Simulation summary

Formula; System; Functional; Remark; Result
thermal ALD of NiSi on Ni/Si-terminated NiSi(010) (axes b < a < c) from NiCp2, then SiH4, then H2; doses: 10 Pa for 2 s then 100 Pa for 10 s then 100 Pa for 10 s, with 5 s purges; a mean-field microkinetic model on RPBE//rev-vdW-DF2 (worse than guessing on published processes); "this model missed its lab check; may include a sideways shift of the top layer, which this method favours; growth from the precursor alone may be false; the model has no sink for the precursor's carbon, so any that stays limits growth; no growth of NiSi; that may be false, as this functional puts deposition too far uphill"; "net Ni growth per cycle (400 °C) 0.024 atoms/nm²; net Si growth per cycle (400 °C) 0.049 atoms/nm²"
thermal ALD of Ni on Ni(111) from NiCl2, then O2; doses: 10 Pa for 2 s then 100 Pa for 10 s, with 5 s purges; a mean-field microkinetic model on optB88-vdW//rev-vdW-DF2 (worse than guessing on published processes); "this model missed its lab check; the growth of metal is probably false, as such processes give oxides; growth may be false or begin too cold, as the functionals may put it too far downhill; saturation is unsure, as dense layers rebuild the surface; no growth of Ni, with solid NiO favoured"; "net Ni growth per cycle (100 °C) 0.00 atoms/nm²; net Ni growth per cycle (200 °C) 0.00 atoms/nm²; net Ni growth per cycle (300 °C) 0.0099 atoms/nm²"